Computed values

Within RPBE on rescaled r2SCAN geometries, an unsupported 1.12-nm-thick nanosheet with (111) faces, made of ruthenium aluminide (RuAl) (space group Pm-3m) (13 atomic planes, both outermost planes Al, [1-21] transport at 300 K) (remark: not checked against measurements) is found to have a ballistic conductance per width of 10.5 G₀/nm, a ballistic conductance per cross-sectional area of 0.717 ×10¹⁵ S/m², a ratio to the bulk's ballistic conductance per area of 0.538 and a ratio to the bulk's conductivity (at the same constant relaxation time) of 0.232.
Within PBEsol + non-self-consistent spin-orbit coupling, an unsupported 1.76-nm-thick nanosheet with (100) faces, made of platinum (Pt) (space group Fm-3m) (conduction along [001] at 300 K, 9 atomic planes thick) (remark: not checked against measurements) is found to have a ballistic conductance per width (Fermi level shifted by -0.2 eV) of 31.3 G₀/nm, a ballistic conductance per width (Fermi level shifted by -0.1 eV) of 31.9 G₀/nm, a ballistic conductance per width (Fermi level shifted by +0.1 eV) of 26.9 G₀/nm and a ballistic conductance per width (Fermi level shifted by +0.2 eV) of 24.7 G₀/nm.
Within PBEsol on rescaled r2SCAN geometries, an unsupported 0.38-nm-thick nanosheet with (110) faces, made of cobalt disilicide (CoSi₂) (space group Fm-3m) (conduction along [1-10] at 300 K, 2 atomic planes thick) (remark: not checked against measurements) is found to have a ballistic conductance per width (Fermi level shifted by -0.2 eV) of 4.91 G₀/nm, a ballistic conductance per width (Fermi level shifted by -0.1 eV) of 4.41 G₀/nm, a ballistic conductance per width (Fermi level shifted by +0.1 eV) of 3.59 G₀/nm and a ballistic conductance per width (Fermi level shifted by +0.2 eV) of 3.26 G₀/nm.
An unsupported 1.05-nm-thick nanosheet with (110) faces, made of rhodium aluminide (RhAl) (space group Pm-3m) (5 atomic planes, ordered array of 8 F adatoms per nm² on the upper surface, at 300 K, current flow in the [001] direction) was studied in r²SCAN (remark: not checked against measurements), where its ballistic conductance per width (Fermi level shifted by -0.2 eV) equals 9.43 G₀/nm, its ballistic conductance per width (Fermi level shifted by -0.1 eV) equals 8.55 G₀/nm, its ballistic conductance per width (Fermi level shifted by +0.1 eV) equals 7.13 G₀/nm and its ballistic conductance per width (Fermi level shifted by +0.2 eV) equals 6.52 G₀/nm.